Calculated properties

[r2SCAN] Zn2GeS4 (No. 121), at 300 kelvin: lattice heat conductivity = 12 W/m·K, lattice thermal conductivity κl in the absence of isotopic disorder = 13 W/m·K, phonon thermal conductivity κph in grains of size 100 nm = 5.2 W/m·K, lattice thermal diffusivity αL = 7.2 mm²/s, volumetric specific heat at constant volume = 1.74 MJ/(m³ K), anharmonic phonon linewidth as a percentage of phonon frequency (weighted by heat capacity) = 1.4
[r2SCAN+U] V5Cs2O13 (No. 107): first-neighbor distance r(V–O) = 1.59 Å, first-neighbor distance r(Cs–O) = 3.15 Å
[r2SCAN+rVV10] BiTlRb2 (No. 11), at 300 kelvin: median heat-carrier speed in the most thermally conductive direction = 0.98 km s⁻¹, median phonon lifetime (heat-carrying modes, κ_max direction) = 9.0 ps
[r2SCAN] BeGeAsP (No. 24): most intense Raman peak = 244 cm^-1, area percentage of the strongest Raman peak = 23, scattering efficiency of the most intense Raman band = 4100 ×10⁻⁹ per cm per sr, total Raman scattering efficiency S = 18000 ×10⁻⁹ per cm per sr, directionally averaged high-frequency permittivity = 10.34
[r2SCAN] Ga2Sc (No. 74): root-mean-square displacement of scandium atoms along a at 298 K = 0.084 Å, root mean square displacement (RMSD) of Sc along the crystallographic b axis at 298 K = 0.073 Å, root mean square atomic displacement (Sc, ∥ c, 298 K) = 0.086 Å, root-mean-square displacement of gallium atoms along a at 298 K = 0.081 Å, root mean square displacement (RMSD) of Ga along the crystallographic b axis at 298 K = 0.099 Å, root mean square atomic displacement (Ga, ∥ c, 298 K) = 0.089 Å
[r2SCAN+rVV10] MnPS3 (No. 12), at 300 kelvin: third-order force as a percentage of the second-order force for classical thermal displacements = 16, 100 × τ_4ph⁻¹/τ_total⁻¹ for heat-carrying modes = 8, percentage of lattice thermal conductivity from wave-like tunnelling = 3
[r2SCAN+rVV10] AlYSe3 (No. 36), at 300 kelvin: median mean free path of heat carriers = 53 nm, median vg of heat-carrying phonons = 2.0 km s⁻¹, median relaxation time τ of the heat carriers = 24 ps
[r2SCAN] ZnGeTeO6 (No. 149): average volume per atom = 11 Å³/atom